| Crystal | Symmetry | Case | Functional | Result |
|---|---|---|---|---|
| GaIrS (110) surface | Pmn2₁ | outermost layer GaS, subsurface Ir, from the bulk band edges | DFT-r2SCAN | ionization potential 5.22 eV |
| Ce₃BeCrS₇ (101̄0) surface | P6₃ | outermost layer a half layer of Cr, subsurface S, S and CeS, from the bulk band edges | DFT-r2SCAN | EA 3.86 eV |